Q: What does MACE-MPA-0 (machine-learned potential) give for SiSn [C2/c] (+0.5% biaxial strain in the (001) plane)?
A: The average volume per atom is 27 Å³/atom.

Task: estimate the PET-OMAD-S (machine-learned potential) result for Y2Ga3AlN6 [Cm, monoclinic].
Answer: average volume per atom 13 Å³/atom